- CdBe2Ge2 (P4/nmm, no. 129): DFT-r2SCAN density of electronic states g(E) within roughly 0.2 eV on either side of the Fermi level 0.206 states/eV per atom
- MgPt3N3F3 (Pm, no. 6), (001) biaxial strain, ε = -3%: DFT-PBE density of electronic states g(E) within roughly 0.2 eV on either side of the Fermi level 0.322 states/eV per atom, strain energy per atom 28.51 meV atom⁻¹, average in-plane stress (tensile positive) -10.21 GPa
- WNbO4 (P-6m2, no. 187): r²SCAN+D3(BJ) density of electronic states g(E) within roughly 0.2 eV on either side of the Fermi level 0.423 states/eV per atom
- CoPdSi2 (P21, no. 4), (001) biaxial strain, ε = +2%: DFT-PBE density of electronic states g(E) within roughly 0.2 eV on either side of the Fermi level 0.425 states/eV per atom